DFT results

RPBE+D3 gives SnGeC14 (P-4m2) (+1% biaxial strain in the (001) plane) a volume of 7.8 Å^3/atom. GGA-PBE predicts that monoclinic ordered Si₀.₅Ge₀.₅O₂ (P2₁/c) has a CBM effective mass of 0.33 m0. HSE06@PBE predicts that tetragonal magnesium zinc telluride (MgZn₂Te₃) (P-4m2) has a computed min. direct gap of 2.423 eV. GGA-PBEsol predicts that orthorhombic Fe-Pt-Ni compound FePtNi₆ (Cmcm) (+1.5% biaxial strain parallel to (010)) has a net spin moment of 0.87 μ_B/atom.